We ran r²SCAN with HSE06 band edges on an oxygen-on-sulfur substitution (O<sub>S</sub>) in zinc-blende ZnS (No. 216) (growth conditions giving the lowest defect formation energy) and found that its formation energy with the Fermi level at midgap is 0.65 eV.

When the phosphorus vacancy (V<sub>P</sub>) in Ga<sub>5</sub>P<sub>3</sub>Se<sub>3</sub> (No. 25) (Wyckoff position 1c at (0.5, 0, 0.75)) is calculated with r²SCAN with HSE06 band edges (remark: further charges may be stable), the trap level E<sub>t</sub> − E<sub>v</sub> (0/1−) is 0.36 eV, the trap depth E<sub>c</sub> − E<sub>t</sub> (0/1−) is 1.23 eV, the trap level E<sub>t</sub> − E<sub>v</sub> (1−/2−) is 1.46 eV, the trap depth E<sub>c</sub> − E<sub>t</sub> (1−/2−) is 0.13 eV, the trap level E<sub>t</sub> − E<sub>v</sub> (2−/3−) is 1.49 eV and the trap depth E<sub>c</sub> − E<sub>t</sub> (2−/3−) is 0.11 eV.

We ran r²SCAN+U on MnHfSb<sub>2</sub>O<sub>8</sub>(010) surface (No. 65) (outermost layer 2 O, subsurface MnHfSb<sub>2</sub>O<sub>4</sub>) and found that its energy of occupied surface states above the valence band maximum is 0.12 eV and its mean tensile surface stress (τ<sub>11</sub> + τ<sub>22</sub>)/2 is 1.8 N/m.

When hydrogen at an interstitial site (H<sub>i</sub>) in SrSb<sub>2</sub>F<sub>12</sub> (No. 2) is calculated with hybrid DFT (HSE06) (remark: further charges may be stable), the trap level E<sub>t</sub> − E<sub>v</sub> (1+/1−) is 5.18 eV and the trap depth E<sub>c</sub> − E<sub>t</sub> (1+/1−) is 2.06 eV.

When a single Au ↔ Sr site swap in Sr<sub>3</sub>Au<sub>2</sub> (No. 148) (charge: 0) is calculated with DFT (r2SCAN), the swap energy ΔE<sub>swap</sub> for two nearby atoms is 1.84 eV.

When a zirconium-on-lutetium substitution (Zr<sub>Lu</sub>) in zircon-type lutetium vanadate is calculated with r²SCAN with HSE06 band edges (remark: further charges may be stable), the E<sub>ZPL</sub> (hole capture, initial charge 0) is 3.66 eV, the reorganisation energy λ for hole capture by a centre of charge 0 is 0.91 eV, the average phonon energy ⟨ħω⟩ for hole trapping at a defect of charge 0 is 77 meV, the Huang–Rhys factor (lower bound) for hole capture in the 0 charge state is 11.9, the classical hole capture barrier from the configuration coordinate diagram (initial charge 0) is 2.08 eV and the PL band maximum ħω_max for radiative capture of a VBM hole in charge state 0 is 2.75 eV.

When a zinc antisite on the indium site (Zn<sub>In</sub>) in Cu<sub>2</sub>ZnIn<sub>2</sub>S<sub>5</sub> (No. 8) (2a site at (0.8, 0, 0.82)) is calculated with hybrid DFT (HSE06), the trap level E<sub>t</sub> − E<sub>v</sub> (0/1−) is 0.09 eV and the trap depth E<sub>c</sub> − E<sub>t</sub> (0/1−) is 1.07 eV.

We ran DFT (r2SCAN) on the (310) surface of UFe4P12 (Im-3) (ending in 2 P over U (out of UFe2), P, 2 P and 2 Fe, from the bulk band edges) and found that its ionisation energy is 4.64 eV.

When beta-magnesium diphosphate(110) surface (outermost layer 2 O, subsurface Mg) is calculated with DFT (r2SCAN), the empty surface state depth below E<sub>C</sub> is 0.40 eV and the mean tensile surface stress (τ<sub>11</sub> + τ<sub>22</sub>)/2 is 1.8 N/m.

We ran DFT (r2SCAN) on AlRuO<sub>4</sub>(001) surface (No. 14) (outermost layer 2 O, subsurface AlRu, from the bulk band edges) and found that its CBM depth below vacuum is 5.85 eV.

When Ba<sub>2</sub>Mn<sub>2</sub>OSe<sub>2</sub>F<sub>2</sub>(103) surface (No. 139) (outermost layer a half-occupied layer of MnO, subsurface Se) is calculated with DFT (r2SCAN), the surface formation energy is 0.58 J m-2.

We ran hybrid DFT (HSE06) on a tin-on-germanium substitution adjacent to the germanium vacancy (Sn<sub>Ge</sub>–V<sub>Ge</sub>) in zinc-blende SiGe (ordered alloy) (remark: Sn_Ge–v_Ge(-2) can rearrange into a lower defect; Sn_Ge(0) can rearrange into a lower defect; v_Ge(-2) can rearrange into a lower defect) and found that its association energy (Sn<sub>Ge</sub> (q = 0) + V<sub>Ge</sub> (q = -2) -> (Sn<sub>Ge</sub>-V<sub>Ge</sub>) (q = -2), energy cost of separating the pair) is 0.27 eV.

We ran hybrid DFT (HSE06) on a barium interstitial (Ba<sub>i</sub>) in barium chloroplatinate (No. 15) (remark: further charges may be stable) and found that its trap level E<sub>t</sub> − E<sub>v</sub> (2+/1+) is 1.97 eV and its trap depth E<sub>c</sub> − E<sub>t</sub> (2+/1+) is 1.13 eV.

We ran DFT (r2SCAN) on the oxygen vacancy (V<sub>O</sub>) in alpha-quartz silicon dioxide and found that its trap level E<sub>t</sub> − E<sub>v</sub> (2+/0) is 1.61 eV and its trap level E<sub>t</sub> − E<sub>v</sub> (0/1−) is 6.79 eV.

We ran r²SCAN with HSE06 band edges on a nitrogen-on-oxygen substitution (N<sub>O</sub>) in InGa<sub>7</sub>O<sub>12</sub> (No. 2) (Wyck. 2i, x/a = 0.46, y/b = 0.19, z/c = 0.97) and found that its no. of unpaired e⁻ (charge +1) is 2, its no. of unpaired e⁻ (charge 0) is 1 and its no. of unpaired e⁻ (charge -1) is 0.00.

We ran DFT (r2SCAN) on strontium titanium oxide(011) surface (No. 74) (outermost layer SrO (out of SrO<sub>2</sub>), subsurface O, from the bulk band edges) and found that its CBM depth below vacuum is 2.78 eV. In the lab, SrTiO3 (Pm-3m) shows an electron affinity of 3.9 eV.

When a nitrogen-on-oxygen substitution (N<sub>O</sub>) in Bi<sub>3</sub>B<sub>5</sub>O<sub>12</sub> (No. 62) (Wyckoff position 4c at (0.28, 0.25, 0.55)) is calculated with hybrid DFT (HSE06), the trap level E<sub>t</sub> − E<sub>v</sub> (3+/2+) is 0.09 eV, the trap depth E<sub>c</sub> − E<sub>t</sub> (3+/2+) is 4.61 eV, the trap level E<sub>t</sub> − E<sub>v</sub> (2+/1+) is 1.36 eV, the trap depth E<sub>c</sub> − E<sub>t</sub> (2+/1+) is 3.34 eV, the trap level E<sub>t</sub> − E<sub>v</sub> (1+/1−) is 1.43 eV and the trap depth E<sub>c</sub> − E<sub>t</sub> (1+/1−) is 3.27 eV.

We ran DFT (r2SCAN) on Hf<sub>2</sub>NbC<sub>3</sub> (No. 164) and found that its calculated E<sub>gap</sub> is 0.00 eV.

When a germanium-on-aluminum substitution adjacent to a magnesium-on-aluminum substitution (Ge<sub>Al</sub>–Mg<sub>Al</sub>) in alpha-aluminium oxide is calculated with hybrid DFT (HSE06), the metastable trap level E<sub>t</sub> − E<sub>v</sub> (0/1−) is 6.47 eV, the metastable trap depth E<sub>c</sub> − E<sub>t</sub> (0/1−) is 1.63 eV, the metastable trap level E<sub>t</sub> − E<sub>v</sub> (1−/2−) is 5.70 eV and the metastable trap depth E<sub>c</sub> − E<sub>t</sub> (1−/2−) is 2.41 eV.

We ran r²SCAN with HSE06 band edges on a copper-on-barium substitution (Cu<sub>Ba</sub>) in rhombohedral barium titanium oxide and found that its trap level E<sub>t</sub> − E<sub>v</sub> (1+/0) is 1.55 eV, its trap depth E<sub>c</sub> − E<sub>t</sub> (1+/0) is 2.41 eV, its trap level E<sub>t</sub> − E<sub>v</sub> (0/1−) is 2.63 eV and its trap depth E<sub>c</sub> − E<sub>t</sub> (0/1−) is 1.33 eV.

When ZrPtGa(0001) surface (No. 190) (outermost layer Zr<sub>3</sub>Pt, subsurface Pt) is calculated with DFT (r2SCAN), the work function Φ is 3.61 eV.

We ran DFT (r2SCAN) on the neutral germanium vacancy (V<sub>Ge</sub>) in YFe<sub>2</sub>Ge<sub>2</sub> (No. 139) (germanium chemical potential at its upper limit) and found that its formation energy before relaxation is 2.76 eV and its ΔM<sub>tot</sub> is 1 μ_B.

We ran r²SCAN+rVV10 on niobium disulphide(01-18) surface (No. 166) (outermost layer S (out of NbS<sub>2</sub>), subsurface NbS (out of NbS<sub>2</sub>) and NbS<sub>2</sub>) and found that its work function Φ is 5.56 eV.

We ran DFT (r2SCAN) on the (001) surface of Mn2Au (I4/mmm) (ending in Mn over Au) and found that its mean tensile surface stress (τ<sub>11</sub> + τ<sub>22</sub>)/2 is 0.4 N/m.